Simulation summary

PBEsol run on cubic trilithium bismuthide [Fm3̄m], ε_biax = +2.4% in the (001) plane (remark: doubtful: the gap is so narrow that the bands may be inverted) finished: reciprocal of the direction-averaged inverse hole effective mass = 0.165 m_0
PBE run on β-Si3N4 [P63/m], -1% uniaxial strain along [0001] finished: reciprocal of the direction-averaged inverse hole effective mass = 1.066 m_0
optB88-vdW run on HfZr₃O₈ [Pmmm], P = 9 GPa (remark: doubtful) finished: reciprocal of the direction-averaged inverse hole effective mass = 0.710 m_0
LDA run on LaAlNb₂O₈ [C2] finished: reciprocal of the direction-averaged inverse hole effective mass = 1.536 m_0